Computed values

HSE06 run on polar orthorhombic HfO2 [Pca21, no. 29], W on the Hf site (remark: spin-orbit coupling matters here, and is left out; less sure for a partly filled d or f shell; the host's gap may be too narrow) finished: (2+/1+) charge transition level above the VBM = 2.98 eV, (2+/1+) charge transition level below the CBM = 3.10 eV, (1+/0) charge transition level above the VBM = 3.44 eV, donor ionization energy (1+/0) = 2.63 eV, acceptor ionization energy (0/1−) = 4.83 eV, (0/1−) charge transition level below the CBM = 1.24 eV
HISS run on β-Ga2O3, Cr on the Ga site, gallium site having 4 oxygen neighbours, mean distance 1.84 Å, excess of spin-up over spin-down worth 0 μB at charge +3 and 1 μB at charge +2 (remark: this method missed its lab check) finished: (3+/2+) charge transition level above the VBM = 0.50 eV, (3+/2+) charge transition level below the CBM = 4.89 eV
DD-RSH-CAM run on YAl3N4 [Cm], La on Y's site, an ordered alloy (remark: less sure for a partly filled d or f shell) finished: (1+/0) charge transition level above the VBM = 1.00 eV, donor ionization energy (1+/0) = 3.27 eV
HSE06 run on CuAu-I AlGaAs2, Cl on the As site, ordered phase of the alloy finished: (2+/0) charge transition level above the VBM = 1.27 eV, (2+/0) charge transition level below the CBM = 0.58 eV